crystal  symmetry  case  theory  near-Fermi-level density of states (DOS, window half-width ≈ 0.4 eV) [states/eV per atom]
W₂Ru₃Ir₃  No. 187  neutral iridium vacancy (VIr), 24-atom cell  LDA  0.710
Si₄C₃Ge  No. 38  -  r2SCAN  0.098